Simulation summary

Task: estimate the rev-vdW-DF2 result for HfSnS2Te2 (space group #74) (-1.2% equibiaxial strain in (001)).
Answer: density of states within about 0.4 eV of the Fermi level 0.356 states/eV per atom, energy relative to the unstrained cell 1.399 meV/atom and mean in-plane stress, positive in tension -0.660 GPa

Q: What does r2SCAN give for Cs4Li3AgTi2Te8 (space group #5) (+1% equibiaxial strain in (001))?
A: The longest distance from Te to its first shell of neighbours is 2.825 Å and the strain normal to the (001) plane is -0.814 %.

Q: What does PBEsol give for FeCu12In3 (space group #123)?
A: The bulk modulus is 139 GPa.

Q: What does r2SCAN give for Cr3Rh4 (space group I4/mmm)?
A: The volume is 13 Å³/atom.

Task: estimate the r2SCAN result for Cu2Ge3 (space group #194).
Answer: volume 16 Å³/atom

Q: What does SevenNet-0 (machine-learned potential) give for Pb2AgCuS2F2 (space group #115)?
A: The formation energy is -1.0 eV/atom.

Task: estimate the HSE06 result for L12 Pt3Al (+0.8% equibiaxial strain in (110)).
Answer: calculated band gap 0.0 eV

Q: What does HSE06 give for FeCo2Pb (space group #225)?
A: The elastic constant C44 is 63.44 GPa, the largest spin moment on one atom is 3.361 μB, the Poisson's ratio (Hill average) is 0.282, the longitudinal speed of sound in a polycrystal is 4.013 km/s, the transverse speed of sound in a polycrystal is 2.212 km/s and the elastic Debye temperature is 301.5 K.

Q: What does PBEsol give for MnPt6In (space group #123) (under +1.8% shear between [110] and [001])?
A: The net magnetic moment is 0.5 μB/atom.

Q: What does HSE06 give for Ag2SiS3 (space group #9)?
A: The volume is 21 Å³/atom.

Task: estimate the N12-SX result for SrCaPd8Sn4 (space group I422).
Answer: density of states within about 0.4 eV of the Fermi level 0.316 states/eV per atom

Q: What does HSE06 give for K2FeSe2 (space group #72)?
A: The mean electron effective mass is 1.34 m_e.